SrCoAs2O7 (P21/c) was studied in HSE06, where its electronic permittivity equals 3.00, its refractive index equals 1.73, its birefringence equals 0.015, its reflectance below the gap equals 0.072 and its electronic polarisability equals 14.5 Å³ per formula unit.
rubidium trimolybdate (C2/c) was studied in r2SCAN, where its electron Frohlich coupling equals 15.7, its hole Frohlich coupling equals 12.0 and its mean longitudinal polar phonon equals 37 meV.
CdVO3Cl (Pnma) (at a temperature of 300 K) was studied in r2SCAN, where its median speed (heat carriers along the best direction) equals 2.2 km/s and its median lifetime (heat carriers along the best direction) equals 0.91 ps.
Within r2SCAN, InAs3O9 (Cc) (remark: signs depend on the cell's orientation) is found to have an ions' part of the Pockels coefficient (r23) of -0.58 pm/V, an ions' part of the Pockels coefficient (r42) of -0.27 pm/V, an ions' part of the Pockels coefficient (r33) of 0.24 pm/V, an ions' part of the Pockels coefficient (r11) of -0.40 pm/V, an ions' part of the Pockels coefficient (r13) of 0.22 pm/V and an ions' part of the Pockels coefficient (r51) of 0.14 pm/V.
Within r2SCAN, RbLaF4 (Pnma) (at a temperature of 300 K) is found to have a frequency below which heat is carried in 100 nm grains (50%) of 54 cm-1 and a frequency below which heat is carried in 100 nm grains (90%) of 145 cm-1.
Within HSE06+SOC, chalcopyrite In0.5Al0.5As is found to have a undoped Seebeck coefficient (a, 900 K) of -600 μV/K and a undoped Seebeck coefficient (c, 900 K) of -573 μV/K.
Ag2InGaTe4 (I-4) was studied in HSE06+SOC, where its undoped Seebeck coefficient (a, 600 K) equals -518 μV/K, its undoped Seebeck coefficient (a, 900 K) equals -332 μV/K, its undoped Seebeck coefficient (c, 600 K) equals -499 μV/K and its undoped Seebeck coefficient (c, 900 K) equals -325 μV/K.
Cu2AlBS4 (I-4) was studied in r2SCAN, where its band gap's slope at 300 K (by thermal expansion) equals 0.12 meV/K, its band gap's zero point shift (by thermal expansion) equals 24 meV and its band gap's shift at 300 K (by thermal expansion) equals 47 meV.
Within r2SCAN, Rh2CoSn (I4/mmm) is found to have a thermal expansion at 300 K (a) of -1.3 ppm/K, a thermal expansion at 300 K (b) of -1.3 ppm/K and a thermal expansion at 300 K (c) of 61.0 ppm/K.
Within r2SCAN+U and HSE06, spinel cadmium manganite is found to have an electronic permittivity of 4.62, an ionic permittivity of 6.75, a refractive index of 2.15, a birefringence of 0.237, a reflectance below the gap of 0.133 and an electronic polarisability of 11.0 Å³ per formula unit.
KBiP2Se6 (P21) was studied in r2SCAN and r2SCAN+rVV10 (remark: signs depend on the cell's orientation), where its electrons' part of the Pockels coefficient (r22) equals -4.30 pm/V, its electrons' part of the Pockels coefficient (r12) equals -0.57 pm/V, its electrons' part of the Pockels coefficient (r61) equals -0.51 pm/V, its electrons' part of the Pockels coefficient (r52) equals 0.44 pm/V, its electrons' part of the Pockels coefficient (r41) equals 0.41 pm/V and its electrons' part of the Pockels coefficient (r43) equals 0.31 pm/V.
Mn2(SO4)(OH)2 (C2/c) was studied in r2SCAN+U, where its highest phonon frequency equals 3683 cm-1, its highest longitudinal phonon frequency at gamma equals 3683 cm-1, its mean phonon frequency equals 660 cm-1, its Debye temperature of the mean phonon frequency equals 1267 K, its widest phonon gap equals 2461 cm-1 and its zero point energy equals 122.8 meV/atom.